Computed values

With DFT-r2SCAN, we obtain for Ga on Zr's site next to Mg on Zr's site in monoclinic ZrO2 (P21/c) (remark: the host may rearrange around Ga_Zr–Mg_Zr(-1)) a binding energy (positive if they attract) (Ga_Zr(-1) + Mg_Zr(0) → Ga_Zr–Mg_Zr(-1)) of 0.82 eV.
Calculations on Lu on Hf's site next to N on O's site in monoclinic HfO2 (P21/c) with DFT-HSE06 yield a binding energy (positive if they attract) (Lu_Hf(-1) + N_O(-1) → Lu_Hf–N_O(-2)) of -0.40 eV.